Calculated properties

formula  symmetry  experimental value  theory  remark  calculated E_g (with SOC) [eV]
TbIrSi3  I4mm  -  r²SCAN  4f levels left out  0.00
monoclinic Mg8PtAg2  C2/m  -  r²SCAN  -  0.00
orthorhombic FeIrZn  Imm2  -  r²SCAN  -  0.00
orthorhombic LiPaZrS4  Imma  -  r²SCAN  -  0.00
trigonal CsTlPb2Sb2  P-3m1  -  HSE  -  0.00
tetragonal MgCu4Sb2  P4_2/mnm  -  HSE  -  0.00
rhombohedral Sr2Pt6AlB  R-3m  -  r²SCAN  -  0.00
tetragonal Sr2ZnBiN  P4/mmm  -  HSE  -  0.00
tetragonal Nb4Ir5Zn  P4/mmm  -  r²SCAN  -  0.00
Y5AsTe5  C2/m  -  HSE  -  0.00
monoclinic PZT 75/25 (Pb4Zr3TiO12)  Pm  -  HSE  -  3.66
monoclinic Ba3CuSn3  C2/m  -  r²SCAN  -  0.00
tetragonal Y5Bi4Sb  I4/m  -  HSE  -  0.00
monoclinic La7Rh4Pt  Cm  -  r²SCAN  -  0.00
orthorhombic AgAu3Zn8  Fmmm  -  r²SCAN  -  0.00
tetragonal niobium tetratelluride (NbTe4)  P4/mcc  band gap 0 eV (metallic, no gap)  HSE  -  0.00
CaZn2Bi2  P-3m1  -  HSE  -  0.00
orthorhombic Mg2ZnBi2  Ibam  -  HSE  -  0.00
monoclinic SrPt4Sb6  C2/c  -  r²SCAN  -  0.09
monoclinic PdTe2Se2  C2/m  -  HSE  -  0.00
BaPt5Sn3  Cmcm  -  r²SCAN  -  0.00
monoclinic AgAu4Ga2  C2/m  -  r²SCAN  -  0.00
monoclinic PdCr2Ta4Se12  C2/m  -  r²SCAN+rVV10  -  0.00
BaZnBiF  P4/nmm  -  HSE  -  0.00
monoclinic Sr3LaV3O12  Cm  -  HSE  -  5.00
orthorhombic SrAu3Sn3  Pmmn  -  r²SCAN  -  0.00
orthorhombic Sc5HfGa6  Immm  -  r²SCAN  -  0.00
Sn3Bi3Sb  P-1  -  r²SCAN+rVV10  -  0.00
orthorhombic LaRh2Sn  Pmmn  -  r²SCAN  -  0.00
tetragonal RuRh2Pt  P4/mmm  -  r²SCAN  -  0.00
monoclinic Y4SnSb2Se  P2/m  -  r²SCAN+rVV10  -  0.00
Ta2Fe3Co  P63/mmc  -  r²SCAN  -  0.00